DFT results

AM05 run on anti-CdCl2-type Y2C, +1.8% shear strain between [0001] and [11-20] finished: density of states within about 0.2 eV of the Fermi level = 0.925 states/eV per atom, mean Fermi velocity = 2.290 10⁵ m/s, energy relative to the unstrained cell = 0.254 meV/atom, shear stress = 0.217 GPa
LDA run on CoPt3Al2 [P4mm] finished: density of states within about 0.2 eV of the Fermi level = 0.675 states/eV per atom
LDA run on Ru2V2CN3 [Cmmm], on the lattice of Ti2V2CN3 finished: density of states within about 0.2 eV of the Fermi level = 0.855 states/eV per atom
WC run on Co2InBi2 [P21/m] (remark: doubtful) finished: density of states within about 0.2 eV of the Fermi level = 0.829 states/eV per atom